{"formula": "Ru(0001), with a quarter layer of O in hcp hollows (2×2)", "case": "N atom (bonded to H and 2 C, and to Ru of the surface; donating an H bond to O) of intact adsorbed HNEt2, coverage 0.99 per nm²", "xc": "r2SCAN+rVV10", "bond length N-H [Å]": 1.02, "bond length N-C [Å]": 1.49, "bond length N-Ru (to the surface) [Å]": 2.31, "hydrogen-bond length from H to its acceptor (donated to O) [Å]": 2.04, "height above the adsorbate-free surface's top heavy atom [Å]": 1.2}
{"formula": "Mo(110)-(2×1) with 0.5 ML of O in threefold hollow sites", "case": "N atom (in C8H21N2Si; bonded to H, C and Si) of reacted SiH2(NHtBu)2 (split into C8H21N2Si (on O) and H (on Mo)), adsorbed at a surface density of 0.55 × 10¹⁴ per cm²", "xc": "r2SCAN+rVV10", "remark": "other products may be lower", "bond length N-H [Å]": 1.01, "bond length N-C [Å]": 1.48, "bond length N-Si [Å]": 1.68, "height above the adsorbate-free surface's top heavy atom [Å]": 2.6}
{"formula": "bare Cu2O(111)", "case": "N atom (bonded to 2 H and C, and to Cu of the surface) of intact adsorbed aniline, coverage 0.81 per nm²", "xc": "r2SCAN+rVV10", "remark": "another termination may be more stable; the surface is metastable, as it has a lower form; includes a rearrangement of the slab", "bond length N-H [Å]": 1.02, "bond length N-C [Å]": 1.45, "bond length N-Cu (to the surface) [Å]": 1.94, "height above the adsorbate-free surface's top heavy atom [Å]": 1.4}
{"formula": "hydroxylated anatase TiO2(001), with 4.7 terminal OH per nm²", "case": "N atom (in C6H16N, which has no bond to the surface; bonded to H and 3 C; donating an H bond to O) of reacted NEt3 (turned into C6H16N (with H from the slab, with no bond to the surface)), coverage 0.78 per nm²", "xc": "r2SCAN+rVV10", "remark": "the real surface's full reconstruction is left out; other products may be lower", "bond length N-H [Å]": 1.08, "shortest bond length N-C [Å]": 1.49, "longest bond length N-C [Å]": 1.50, "hydrogen-bond length from H to its acceptor (donated to O) [Å]": 1.54, "height above the adsorbate-free surface's top heavy atom [Å]": 2.1}